Simulation summary

PBE perturbation theory for the electronic part and Born charges, with r²SCAN-D4 force constants run on TON-SiO₂ (0 –CH₂– linkers) finished: static dielectric constant = 3.47